Calculated properties

Calculations on NbW2MoSe8 (space group P3m1) with PBE+D3(BJ) yield a DOS near EF (about ±0.4 eV) of 0.217 states/eV per atom.
Calculations on Bi2TaOsO8 (space group #82) with PBE yield a DOS near EF (about ±0.4 eV) of 0.236 states/eV per atom, a DOS spin polarization near EF of -35.15 % and a maximum spin magnetic moment on a single atom of 0.547 μB.
With PBE, we obtain for ZrTa2C3 (space group Immm) a DOS near EF (about ±0.4 eV) of 0.290 states/eV per atom.
With LDA, we obtain for Ni5Ge3 (space group #15) (+2% uniaxial strain along [001]) a DOS near EF (about ±0.4 eV) of 0.511 states/eV per atom, an E(ε) − E(0) of 2.656 meV/atom and a uniaxial stress σ (positive in tension) of 3.577 GPa.
With PBE, we obtain for Ti2NbVO8 (space group #47) a DOS near EF (about ±0.4 eV) of 0.405 states/eV per atom, a DOS spin polarization near EF of 64.10 % and a maximum spin magnetic moment on a single atom of 1.277 μB.
With r2SCAN, we obtain for Sn7Si5 (space group #156) a DOS near EF (about ±0.4 eV) of 0.156 states/eV per atom.
Calculations on Mo3ReS8 (space group #25) (-2% biaxial strain in the (010) plane) with LDA yield a DOS near EF (about ±0.4 eV) of 0.235 states/eV per atom.
Calculations on Hf2Ti6CN3 (space group C2/m) with r2SCAN yield a DOS near EF (about ±0.4 eV) of 0.474 states/eV per atom.
With GFN1-xTB (tight binding), we obtain for MoW2S9 (space group #65) a DOS near EF (about ±0.4 eV) of 0.318 states/eV per atom.
Calculations on monoclinic Ni4B3 with RPBE yield a DOS near EF (about ±0.4 eV) of 0.448 states/eV per atom.
With PBEsol, we obtain for Co2Ni3Si10 (space group #166) a DOS near EF (about ±0.4 eV) of 0.218 states/eV per atom.
With PBE, we obtain for Ti2TaNb3N6 (space group #8) (remark: doubtful: the average over energy may be far from the value at the Fermi level itself, and can even change the other way) a DOS near EF (about ±0.4 eV) of 0.449 states/eV per atom.
Calculations on Ga2YB3As6 (space group P3m1) with PBE+D2 yield a DOS near EF (about ±0.4 eV) of 0.505 states/eV per atom.
With PBE, we obtain for delta-MoN (space group #186) a DOS near EF (about ±0.4 eV) of 0.389 states/eV per atom.
Calculations on LiAuSb (space group P42/mmc) with PBE yield a DOS near EF (about ±0.4 eV) of 0.378 states/eV per atom.
With optB88-vdW, we obtain for CsFe2SiAs (space group I4mm) (spins ferromagnetic) a DOS near EF (about ±0.4 eV) of 0.805 states/eV per atom, a DOS spin polarization near EF of -63.67 % and a maximum spin magnetic moment on a single atom of 1.324 μB.